Calculated properties

Formula	Symmetry	Method	Slope of Eg versus pressure [meV/GPa]	Calculated V(dE_g/dV) [eV]	Calculated aV (lowest direct gap) [eV]	Logarithmic derivative of the magnetic moment with respect to volume	Bulk modulus −V(∂P/∂V) [GPa]
molybdenum triiodide	P63/mcm, #193	r2SCAN+U+rVV10	-122	1.48	0.97	0.13	12.2